First-principles data

HSE06 run on Be2Ge2PAs3 (space group C2), Pb substituting for Ge, 1 in 8 (remark: doubtful: it includes the strain energy of another functional's geometry) finished: energy of substitution = 1.07 eV
PBEsol run on CuPt₂Y (space group I4/mmm), lutetium at the yttrium position (Lu_Y), on 1 of 8 sublattice sites finished: energy of substitution = -0.22 eV
r²SCAN run on WTi₂Cr₂C₅ (space group R3̄m), bismuth at the tungsten position (Bi_W), on 1 of 4 sublattice sites finished: energy of substitution = 7.92 eV
PET-OMAD-S (machine-learned potential) run on Sc₅Si₂Te (space group Fmmm), iodine at the tellurium position (I_Te), on 1 of 4 sublattice sites finished: energy of substitution = 1.14 eV
vdW-DF2 run on chalcopyrite copper aluminum diselenide, silver at the aluminum position (Ag_Al), on 1 of 8 sublattice sites (remark: doubtful: it includes the strain energy of another functional's geometry) finished: energy of substitution = 2.57 eV
r²SCAN+SOC run on In4GaAl3Sb8 (space group R3m), Cd substituting for In (site 1 of 2), 1 in 8 (remark: doubtful: it includes the strain energy of another functional's geometry) finished: energy of substitution = 0.55 eV
r²SCAN run on InZnPtBa (space group R3m), aluminum at the platinum position (Al_Pt), on 1 of 8 sublattice sites finished: energy of substitution = 1.46 eV
PET-OMat-S (machine-learned potential) run on TaHfS₂Se₂ (space group P3m1), phosphorus at the sulfur position (P_S) (next to 3 Hf), on 1 of 8 sublattice sites (remark: doubtful: it includes the strain energy of another functional's geometry) finished: energy of substitution = 2.12 eV
HSE06 run on SrBaTe₂ (space group R3m), antimony at the tellurium position (Sb_Te) (site 2 of 2), on 1 of 14 sublattice sites (remark: doubtful: the cell isn't fully relaxed) finished: energy of substitution = 2.78 eV
LDA run on VMo₃SeTe₇ (space group P3m1), bismuth at the tellurium position (Bi_Te) (site 6 of 7), on 1 of 21 sublattice sites (remark: doubtful: it includes the strain energy of another functional's geometry) finished: energy of substitution = 1.23 eV
r²SCAN run on InAuLu (space group P31m), gallium at the gold position (Ga_Au) (next to 3 In and 6 Lu), on 1 of 9 sublattice sites (remark: doubtful) finished: energy of substitution = 0.92 eV
r²SCAN+rVV10 run on WC-type zirconium monotelluride, vanadium at the zirconium position, on 1 of 18 sublattice sites finished: energy of substitution = 2.20 eV
HSE06 run on indium vanadate-V, manganese at the vanadium position (Mn_V), on 1 of 4 sublattice sites (remark: doubtful: it includes the strain energy of another functional's geometry) finished: energy of substitution = 5.11 eV
r²SCAN+D3(BJ) run on VNbO₅ (space group Pnma), bismuth at the niobium position (Bi_Nb), on 1 of 4 sublattice sites (remark: doubtful: it includes the strain energy of another functional's geometry) finished: energy of substitution = 7.64 eV
PET-OMat-S (machine-learned potential) run on CrPbCs₂Cl₆ (space group I4/m), bismuth at the lead position (Bi_Pb), on 1 of 4 sublattice sites finished: energy of substitution = 1.21 eV
HSE06 run on GaIn₆ (space group C2/m), magnesium at the indium position (Mg_In) (next to 2 Ga and 10 In), on 1 of 24 sublattice sites finished: energy of substitution = -0.17 eV
r²SCAN+SOC run on hafnium disilicide (space group C2/c), aluminum at the hafnium position (Al_Hf), on 1 of 10 sublattice sites (remark: doubtful: it includes the strain energy of another functional's geometry) finished: energy of substitution = 3.77 eV
AM05 run on AuKSe (space group Cmcm), mercury at the gold position (Hg_Au), on 1 of 8 sublattice sites (remark: doubtful: it includes the strain energy of another functional's geometry) finished: energy of substitution = 0.51 eV
PBEsol run on beta-KP₂BiSe₆, germanium at the bismuth position (Ge_Bi), on 1 of 4 sublattice sites (remark: doubtful: it relaxed to a cell whose proportions differ from the given one's by over 8%) finished: energy of substitution = 1.28 eV
WC run on Ga₂CuAgSe₂Te₂ (space group C2), iodine at the tellurium position (I_Te), on 1 of 10 sublattice sites (remark: doubtful: it includes the strain energy of another functional's geometry) finished: energy of substitution = 0.12 eV
LDA run on vanadium aluminum carbide MAX phase (space group P6₃/mmc), selenium at the carbon position (Se_C), on 1 of 8 sublattice sites (remark: doubtful: it includes the strain energy of another functional's geometry) finished: energy of substitution = 3.95 eV
PBEsol run on WPt12Al3 (space group P4/mmm), Hg substituting for Al (site 1 of 2), 1 in 6 finished: energy of substitution = 3.10 eV
LDA run on BiAg₂O₃ (space group Pnn2), bromine at the oxygen position (Br_O) (site 1 of 3), on 1 of 12 sublattice sites (remark: doubtful: it includes the strain energy of another functional's geometry) finished: energy of substitution = 0.48 eV
PBEsol run on SnSiO₄ (space group Cmmm), aluminum at the silicon position (Al_Si), on 1 of 4 sublattice sites finished: energy of substitution = 0.75 eV